DFT results

PBE+U gives orthorhombic LiFeNO4 (space group P2_12_12_1) a formation energy of -1.22 eV/atom. PBEsol predicts that ilmenite-type MnNiO3 (-0.8% isotropic strain within the (11-20) plane) has a strain perpendicular to the (11-20) plane of 0.647 %.